Calculated properties

## Ba3CaAu (space group Pm-3m)
GGA-PBEsol results
ΔHf: -0.3 eV atom⁻¹

## Ca2 Cu1 Ga1 (space group No. 225)
vdW-DF3-opt1 results
cell volume per atom: 22 Å3/atom

## Al3 Co1 Ti2 (space group No. 166), at p = 2 GPa
MS-PBEl results
DOS near EF (about ±0.2 eV): 0.863 states/eV per atom

## Ag1 Ba1 Na1 S4 Sn1 (space group No. 82), at p = 1 GPa
PET-OMat-S (machine-learned potential) results
cell volume per atom: 26 Å3/atom

## K2RhO2F (space group P-3m1)
optB88-vdW results
remark: doubtful
electron effective mass: 4.99 mₑ

## Al1 Na1 Te2 (space group No. 140)
HSE06 hybrid DFT results
calculated band gap: 2.1 eV

## Sc2Si (space group I4/mcm)
GGA-PBEsol results
DOS near EF (about ±0.2 eV): 1.527 states/eV per atom
shear modulus (VRH average): 42.27 GPa
Young's modulus (Voigt–Reuss–Hill average): 109.0 GPa
single-crystal elastic constant C11: 128.2 GPa
single-crystal elastic constant C12: 75.30 GPa
single-crystal elastic constant C13: 66.11 GPa

## Ag1 Ni1 (space group No. 221)
PBEsol+DMFT results
calculated band gap: 0.0 eV

## K1 Rb1 S1 (space group No. 129)
GGA-PBEsol results
harmonic average of the effective mass of holes over crystal directions: 1.718 mₑ
shear modulus (VRH average): 8.19 GPa
Young's modulus (Voigt–Reuss–Hill average): 21.39 GPa
single-crystal elastic constant C11: 31.52 GPa
single-crystal elastic constant C12: 5.33 GPa

## As2 Ca1 Ir2 (space group No. 139)
MS2 results
remark: doubtful: it includes the strain energy of another functional's geometry
ΔHf: -0.5 eV atom⁻¹

## As1 Mg4 P2 Rb1 (space group No. 123)
r2SCAN meta-GGA results
cell volume per atom: 25 Å3/atom

## Sc6Si2TeSe3 (space group C2)
GGA-PBEsol results
remark: doubtful: it relaxed to a cell whose proportions differ from the given one's by over 8%
compression modulus: 82 GPa